First-principles data

Task: estimate the PBEsol result for NaBa2O6At (space group Fm-3m, cubic).
Answer: longitudinal sound velocity v_l (polycrystalline) 4.665 km/s, speed of sound (shear waves, polycrystal) 2.685 km/s and Debye temperature from elastic wave velocities 359.0 K

Q: What does LDA give for GeO2(010) surface (space group Cc, monoclinic) (13.4 Å thin film) (remark: doubtful: the cells may differ in a second way, such as a distortion that only some of them made, so their differences needn't come from the stated change)?
A: The electron affinity χ is 5.41 eV.

Q: What does r2SCAN give for the (10-10) surface of Mg3PtPd2Ga3 (space group P-62m) (6.0 Å film)?
A: The specific surface energy is 1.23 J/m^2.

Q: What does PBEsol give for scheelite-type CaMoO4(001) surface (5.7 Å thin film)?
A: The electron affinity χ is 3.73 eV.

Task: estimate the GAM result for NbB (space group I4_1/amd, tetragonal).
Answer: D(E) averaged from about 0.4 eV below to about 0.4 eV above E_F 0.266 states/eV per atom

Q: What does MACE-MPA-0 (machine-learned potential) give for a neutral Ba vacancy in BaMg11Zn (space group C2/m) (52-atom cell, from the pure elements)?
A: The defect formation enthalpy ΔH_f is 2.43 eV.

Task: estimate the SevenNet-l3i5 (machine-learned potential) result for Ca3Mg4 (space group I4/mmm).
Answer: enthalpy of formation -0.03 eV atom⁻¹

Task: estimate the PBEsol result for Ta5Nb4Pd(101) surface (space group P4/mmm, tetragonal) (12.8 Å thin film).
Answer: electron work function 3.68 eV

Task: estimate the r2SCAN result for neutral V_P (site 6 of 6) in In3GaAl2P6 (space group Cm, monoclinic) (36-atom host supercell).
Answer: M_tot per cell 1 Bohr magnetons and maximum local spin moment 0.089 Bohr magnetons

Q: What does HSE06 give for Bi substituting for Sn in SnGaF5 (space group C2/c) (1 in 4) (remark: doubtful: it includes the strain energy of another functional's geometry)?
A: The substitution energy is 1.45 eV.

Task: estimate the SevenNet-0 (machine-learned potential) result for the (0001) surface of VMo4 (space group R-3m) (17.9 Å film).
Answer: specific surface energy 3.23 J/m^2

Task: estimate the r2SCAN result for the (010) surface of BeZnTe2 (space group Pmc21) (7.1 Å film).
Answer: valence band maximum below the vacuum level 5.45 eV

Q: What does HSE06 give for LaRhGa3(100) surface (space group I4mm, tetragonal) (6.4 Å thin film)?
A: The D(E) averaged from about 0.2 eV below to about 0.2 eV above E_F is 0.542 states/eV per atom.

Task: estimate the HSE06 result for Sb_S (next to 1 Nb and 2 Ta) in TaNb2WS8 (space group Pmm2, orthorhombic) (on 1 of 16 sublattice sites) (remark: doubtful: it includes the strain energy of another functional's geometry).
Answer: substitution energy 2.31 eV

Q: What does r2SCAN give for neutral Al_i in ordered AlAs0.5Sb0.5 (space group Pm, monoclinic) (24-atom host supercell)?
A: The largest displacement of a host atom is 0.120 angstrom.

Task: estimate the PBEsol result for LaCrF6 (space group Fm-3m, cubic) (remark: doubtful).
Answer: electron band mass 1.76 m_0